## bare Si(100), with buckled dimers (p(2×2)), gain peak (mostly the antisymmetric C-H stretch of CH3 bonded to N) in the infrared difference spectrum (after less before, reacting groups only, field normal to the surface, 20 cm-1 line width) of the step SiMe3(NMe2) → SiMe3* + NMe2*, 1.2 nm² cell
r2SCAN+rVV10 results
remark: not checked against measurements; the product may have lower forms
height-matched single-line IR intensity gained per simulation cell: 21 km/mol

## hydroxylated (0001) surface of α-Al₂O₃ at a bridging OH coverage of 15.3 nm⁻², gain peak (mostly the antisymmetric C-H stretch of CH3 bonded to Al) in the infrared difference spectrum (after less before, reacting groups only, field normal to the surface, 20 cm-1 line width) of the step O-SiMe3* + Al2Me6 → O-Al2Me5* + SiMe4 (earlier: SiMe3(NMe2) binds at O-H and loses NMe2 as HNMe2), 1.4 nm² cell
r2SCAN+rVV10 results
remark: not checked against measurements; the product may have lower forms
height-matched single-line IR intensity gained per simulation cell: 25 km/mol